Compound & System & Functional & Remark & Result \\
\hline
isolated neutral B–Cd atom pair & lowest-energy state found, with respect to the isolated atoms & scalar-relativistic r2SCAN & not checked against measurements & interaction energy (0.9 Å apart) 65.09 eV; interaction energy (1 Å apart) 41.28 eV; interaction energy (1.1 Å apart) 26.82 eV; interaction energy (1.2 Å apart) 17.62 eV; interaction energy (1.3 Å apart) 11.56 eV; interaction energy (1.4 Å apart) 7.495 eV \\
isolated neutral N–O atom pair & lowest-energy state found, with respect to the isolated atoms & scalar-relativistic PBE0 & not checked against measurements & interaction energy (0.6 Å apart) 68.12 eV; interaction energy (0.7 Å apart) 28.97 eV; interaction energy (0.8 Å apart) 9.306 eV; interaction energy (0.9 Å apart) -0.677 eV; interaction energy (1 Å apart) -5.103 eV \\
isolated neutral Ar–Cd atom pair & lowest-energy state found, with respect to the isolated atoms & scalar-relativistic LDA & not checked against measurements & interaction energy (3.5 Å apart) -0.041 eV \\
an isolated pair of neutral Ni and Ag atoms & lowest electronic state found, relative to the separate atoms & scalar-relativistic MP2 & not checked against measurements & interaction energy (1.6 Å apart) 7.434 eV; interaction energy (1.8 Å apart) 1.601 eV; interaction energy (2 Å apart) -0.845 eV; interaction energy (2.2 Å apart) -1.724 eV \\
isolated neutral Sn–Tl atom pair & lowest-energy state found, with respect to the isolated atoms & scalar-relativistic ωB97M-V & not checked against measurements & interaction energy (0.4 Å apart) 8775.3 eV; interaction energy (0.45 Å apart) 6143.7 eV; interaction energy (0.5 Å apart) 4456.3 eV; interaction energy (0.6 Å apart) 2512.1 eV; interaction energy (0.7 Å apart) 1458.7 eV; interaction energy (0.8 Å apart) 874.0 eV \\
isolated neutral F–Rb atom pair & lowest-energy state found, with respect to the isolated atoms & scalar-relativistic r2SCAN & not checked against measurements & interaction energy (1 Å apart) 49.88 eV; interaction energy (1.1 Å apart) 30.65 eV; interaction energy (1.2 Å apart) 18.99 eV; interaction energy (1.3 Å apart) 11.44 eV; interaction energy (1.4 Å apart) 6.205 eV; interaction energy (1.5 Å apart) 2.450 eV \\
isolated neutral I–Pt atom pair & lowest-energy state found, with respect to the isolated atoms & scalar-relativistic ωB97M-V & not checked against measurements; lacks spin-orbit coupling, which matters here & interaction energy (1.2 Å apart) 137.1 eV; interaction energy (1.3 Å apart) 87.53 eV; interaction energy (1.4 Å apart) 55.15 eV; interaction energy (1.5 Å apart) 34.24 eV; interaction energy (1.6 Å apart) 20.65 eV; interaction energy (1.8 Å apart) 6.025 eV \\
an isolated pair of neutral Ti and Sb atoms & lowest electronic state found, relative to the separate atoms & scalar-relativistic MP2 & not checked against measurements & interaction energy (0.7 Å apart) 611.2 eV; interaction energy (0.8 Å apart) 379.7 eV; interaction energy (0.9 Å apart) 248.7 eV; interaction energy (1 Å apart) 167.1 eV; interaction energy (1.1 Å apart) 112.4 eV; interaction energy (1.2 Å apart) 74.90 eV \\
isolated neutral Te–Re atom pair & lowest-energy state found, with respect to the isolated atoms & scalar-relativistic PBE0 & not checked against measurements; lacks spin-orbit coupling, which matters here & interaction energy (1.1 Å apart) 198.9 eV; interaction energy (1.2 Å apart) 130.1 eV; interaction energy (1.3 Å apart) 85.83 eV; interaction energy (1.4 Å apart) 56.48 eV; interaction energy (1.5 Å apart) 36.52 eV; interaction energy (1.6 Å apart) 22.73 eV \\
isolated neutral Br–Ba atom pair & lowest-energy state found, with respect to the isolated atoms & scalar-relativistic CCSD(T) & not checked against measurements & interaction energy (0.4 Å apart) 5284.9 eV; interaction energy (0.45 Å apart) 3748.6 eV; interaction energy (0.5 Å apart) 2757.3 eV; interaction energy (0.8 Å apart) 585.9 eV; interaction energy (0.9 Å apart) 373.7 eV; interaction energy (1 Å apart) 249.9 eV \\
isolated neutral Cu–Cd atom pair & lowest-energy state found, with respect to the isolated atoms & scalar-relativistic Hartree-Fock & not checked against measurements & interaction energy (0.3 Å apart) 8719.6 eV; interaction energy (0.35 Å apart) 5855.1 eV; interaction energy (0.4 Å apart) 4075.6 eV; interaction energy (0.45 Å apart) 2942.8 eV; interaction energy (0.5 Å apart) 2115.5 eV; interaction energy (0.6 Å apart) 1111.1 eV \\
an isolated pair of neutral Be and Kr atoms & lowest electronic state found, relative to the separate atoms & scalar-relativistic r2SCAN & not checked against measurements & interaction energy (0.8 Å apart) 89.70 eV; interaction energy (0.9 Å apart) 61.10 eV; interaction energy (1 Å apart) 41.64 eV; interaction energy (1.1 Å apart) 28.28 eV; interaction energy (1.2 Å apart) 19.21 eV; interaction energy (1.3 Å apart) 13.14 eV \\